{"compound": "antipolar orthorhombic (Pbca) HfO2 with La on 12.5% of the cation sites and compensating vacancies on 3.12% of the O sites, with the dopants clustered on neighbouring sites", "system": "relaxed lattice, Hf28La4O62 simulation cell", "method": "r²SCAN+rVV10", "remark": "not checked against measurements; the polar phase is strongly distorted", "ΔE relative to the polar Pca2_1 phase [meV per formula unit]": -17.5}
{"compound": "gaseous Mg(OH)(acac)⁺", "system": "doublet, cation of: (acetylacetonato)(hydroxo)magnesium", "method": "ωB97X-D3(BJ)", "Hirshfeld charge on Mg [e]": 0.76, "Hirshfeld partial charge of the OH fragment [e]": -0.36, "stockholder (Hirshfeld) charge of the coordinated acetylacetonate [e]": 0.61, "spin population (Hirshfeld) of the magnesium atom": 0.01, "Hirshfeld spin on the coordinated OH group": 0.00, "acetylacetonato ligand Hirshfeld spin population": 0.99}
{"compound": "monoclinic HfO2", "space_group": "P21/c, No. 14", "system": "tin replacing hafnium complexed with nitrogen at an interstitial site (Sn_Hf–N_i), charge 0, spin 1/2, about C1 symmetry, nucleus: Hf with 7 O at 2.10 to 2.26 Å and 1 N at 2.25 Å, 2.25 Å from the atom with the most spin", "method": "HSE06", "net spin within the atom's Voronoi cell [electrons]": 0.004, "d-orbital spin population in the atom's PAW sphere [electrons]": 0.002}
{"compound": "AlEt3 adsorbed on bare bixbyite Y2O3(111)", "system": "non-dissociative adsorption, θ = 0.52 nm⁻²", "method": "r²SCAN+rVV10", "total Bader charge summed over the adsorbate atoms, net of nuclear charge [e]": -0.02, "vacuum energy level shift on adsorption [eV]": 0.16}
{"compound": "amorphous InGaZnO4 surface with 6.9 OH groups per nm²", "system": "band of the scissor of SiH2 bonded to N and O (mixed with the C-C stretch of CH3 bonded to C; one mode per cell) at the reacting site before the step O-H* + O-SiH2(NEt2)* → (O)2SiH2* + HNEt2 (earlier: SiH2(NEt2)2 binds at O-H and loses NEt2 as HNEt2), simulation cell of 1.2 nm²", "method": "rev-vdW-DF2", "remark": "such values missed their lab check in r2SCAN+rVV10; one small patch, and a learned potential made the glass", "harm. freq. [cm-1]": 889}
{"compound": "the aqueous cleavage of the W-O bond of WO2(OH)-OWO2OH (a cluster model of WO3) by HBr", "system": "3 further explicit waters, etchant at 1 mol/L, its parts already together, an alternative to the lowest path found, a path on which the metal first binds the new group", "method": "LC-ωPBE-D3(BJ)/SMD//B3LYP-D4", "remark": "this method missed its lab check; the metal has fewer neighbors than in many solids, so may react far more easily than its film; the metal may hold too few waters; ωB97M-V's barriers on metals are below measured ones; forms with a further bridge, which can be much lower, were left out", "ΔG‡(25 °C, largest rise from reactants or any earlier minimum) [kJ/mol]": 60.8}
{"compound": "bare NiAl(110) surface", "system": "ordered monolayer of the thiol C11H25NS (R-SH → RS* + ½ H2, R = 11-aminoundecyl)", "method": "rev-vdW-DF2", "remark": "not checked against measurements; a small difference, which magnifies errors", "differential reaction energy per molecule from 3.46 to 4.33 molecules/nm² (negative = favorable) [eV]": -2.0}
{"compound": "anatase-type TiO2 with Ti-site co-doping by 2 Y and 1 Mo per 16 formula units", "system": "space group P1, fully optimized lattice, most stable atomic arrangement found", "method": "r²SCAN+rVV10", "remark": "not checked against measurements", "effective coordination number of Mo": 5.3, "max. Mo displacement from ideal site [Å]": 0.33, "⟨Y–X⟩ bond length [Å]": 2.208, "shortest Y–ligand distance [Å]": 2.116, "effective coordination number of Y": 5.8, "max. Y displacement from ideal site [Å]": 0.08}